Simulation summary

| Formula | Space group | System | Method | Remark | Vertical emission energy if radiative (electron capture at charge +1) [eV] |
|---|---|---|---|---|---|
| monoclinic HfO2 | P21/c | interstitial F, net spin 2 μB at charge +1 and 1 μB at charge 0, in a metastable form at charge +1 | HSE | the same atoms are lower as another defect; such energies were too low in their lab check | 4.16 |